Simulation summary

Q: What does DFT-r2SCAN give for tetragonal Rh$_{5}$Pt$_{2}$(100) in I4/mmm, no. 139 (5.4 Å thick layer) (remark: doubtful: the cells may differ in a second way, such as a distortion that only some of them made, so their differences needn't come from the stated change)?
A: The density of states within about 0.2 eV of the Fermi energy is 1.847 states/eV per atom.

Q: What does DFT-PBEsol give for cubic CaPdBi(110) in F-43m, no. 216 (4.7 Å thick layer)?
A: The density of states within about 0.2 eV of the Fermi energy is 0.763 states/eV per atom.

Task: estimate the BLYP result for tetragonal Co$_{3}$Pt$_{2}$Al(110) in P4/mmm, no. 123 (7.6 Å thick layer).
Answer: density of states within about 0.2 eV of the Fermi energy 1.506 states/eV per atom, spin polarization around the Fermi energy -61.98 % and largest single-site spin moment (m$_{max}$) 2.036 Bohr magnetons

Q: What does vdW-DF3-opt2 give for the (100) surface of CaRu2GeAs in I4mm (4.2 Å film)?
A: The density of states within about 0.2 eV of the Fermi energy is 1.022 states/eV per atom.

Q: What does r²SCAN+SOC give for cubic MgZrPdAg(110) in F-43m, no. 216 (13.9 Å thick layer)?
A: The density of states within about 0.2 eV of the Fermi energy is 0.600 states/eV per atom.

Task: estimate the DFT-PBEsol result for the (010) surface of Pt6Ni5Si in Cmmm (5.8 Å film).
Answer: density of states within about 0.2 eV of the Fermi energy 1.496 states/eV per atom, spin polarization around the Fermi energy -39.46 % and largest single-site spin moment (m$_{max}$) 0.706 Bohr magnetons

Task: estimate the DFT-r2SCAN result for the (010) surface of Ti3B4 in Immm (4.8 Å film).
Answer: density of states within about 0.2 eV of the Fermi energy 0.631 states/eV per atom

Task: estimate the DFT-r2SCAN result for tetragonal Mn$_{2}$Fe$_{2}$Co$_{3}$ in I4/mmm, no. 139.
Answer: density of states within about 0.2 eV of the Fermi energy 0.751 states/eV per atom, spin polarization around the Fermi energy -21.88 % and largest single-site spin moment (m$_{max}$) 2.905 Bohr magnetons